Simulation summary

[revPBE+D3] arsenious sulfide, freestanding sheet: electron affinity = 4.5 eV
[r2SCAN meta-GGA] Li2PdI6 (space group I4/mmm) (remark: doubtful: the gap is so narrow that the bands may be crossed or inverted): calculated smallest direct gap = 0.534 eV